First-principles data

Q: What does r2SCAN with HSE06 band edges give for Cd on BeTe (110) (remark: this method failed a lab check: a barrier's change between two contacts on one III–V crystal; this method failed a lab check: a barrier's change between two nitrides or other such compounds on Si or Ge)?
A: The Schottky barrier height for electrons is 1.92 eV and the Schottky barrier height for holes is 0.486 eV.

Q: What does r2SCAN+rVV10 with HSE06 band edges give for P6_3/mmc Ti (0001)/P-3m1 CaI2 (0001), coincidence cell 2 (remark: this method failed a lab check: a barrier's change between two metals on one substrate)?
A: The Schottky barrier height for electrons is 0.939 eV and the Schottky barrier height for holes is 3.34 eV.

Q: What does r²SCAN give for AlO6ScY2 (space group #77)?
A: The V/N is 11.3 Å3/atom.

Task: estimate the r²SCAN result for the B5CoTa3 (113) surface (space group #38).
Answer: surface energy γ 2.51 J/m2